DFT results

According to r2SCAN+U, Mg2HfVO6 in P1 has a heat of formation of -3.09 eV/atom.